Task: estimate the ωB97X-D3(BJ) result for gaseous CH2ClI (name: chloroiodomethane).
Answer: Hirshfeld atomic charge of C -0.07 e, Hirshfeld net atomic charge on each hydrogen 0.06 e, Hirshfeld atomic charge of Cl -0.05 e and Hirshfeld atomic charge of I 0.00 e

Q: What does DD-RSH-CAM give for Hf on Al's site in ScAl7N8 in Cm (an ordered alloy, on the 2a site with 4 N neighbours at a mean 1.91 Å) (remark: a lower state may be missing; this method missed its lab check on levels)?
A: The PL FWHM (300 K, hole capture, initial charge 0) is 0.67 eV.

Task: estimate the r2SCAN on r2SCAN+rVV10 geometries result for a C atom (bonded to 2 H, C and S) of intact adsorbed EtSH on Al(111) (clean surface) (coverage 0.91 per nm²).
Answer: ground-state Bader charge of C -0.10 e, Q_Bader of C (final state, incl. core-hole charge) -1.05 e and ΔN_Bader of the adsorbate (core-hole state minus ground state, overestimates charge transfer) 0.65

Task: estimate the PBEsol on HSE06 geometries result for an O vacancy (charge 0; 0.8 Å into the amorphous Al2O3 from the interface at the Ga face (0001) of Al0.25Ga0.75N; nearest its centre are Al at 1.5 Å, Ga at 1.5 Å and Al at 2.1 Å) in a stack of Al2O3 on (0001) Al0.25Ga0.75N (remark: atoms' shifts narrowly missed their lab check; one small model of the interface; the glass has partly ordered).
Answer: defect-induced Al 2p BE shift in the initial-state approximation (one atom, 1.5 Å from the defect center) 0.44 eV, defect-induced Ga 2p BE shift in the initial-state approximation (one atom, 1.5 Å from the defect center) -0.04 eV, defect-induced Al 2p BE shift in the initial-state approximation (one atom, 2.1 Å from the defect center) 0.45 eV, defect-induced O 1s BE shift in the initial-state approximation (one atom, 2.2 Å from the defect center) 0.60 eV, defect-induced O 1s BE shift in the initial-state approximation (one atom, 2.6 Å from the defect center) 0.35 eV and defect-induced ΔEB(O 1s) (initial state, one atom 2.7 Å from the defect center, lower of 2 distinct values there) 0.17 eV